Computed values

- MgCd2Zn2Se5 (space group R3m, No. 160), neutral selenium self-interstitial, simulation box of 40 atoms: DFT (LDA) calculated widest band gap in the vicinity of the Fermi level 0.712 eV, calculated E_gap (HOMO-LUMO) 0.712 eV
- K2Pb2O3 (space group I2_13, No. 199), neutral oxygen self-interstitial, simulation box of 28 atoms: DFT (LDA) calculated widest band gap in the vicinity of the Fermi level 0.674 eV, calculated E_gap (HOMO-LUMO) 0.674 eV
- wurtzite AlN (space group P63mc), Ir substituting for Al, 1 in 24: r2SCAN-L calculated widest band gap in the vicinity of the Fermi level 1.069 eV, calculated E_gap (HOMO-LUMO) 1.069 eV; vs lab value: undoped AlN (2H, P63mc): band gap = 6.2 eV (direct)
- ScGaMgO4 (space group R3m, No. 160), silver-on-magnesium substitution, 1/4 substitution: BLYP calculated widest band gap in the vicinity of the Fermi level 1.688 eV, calculated E_gap (HOMO-LUMO) 0.166 eV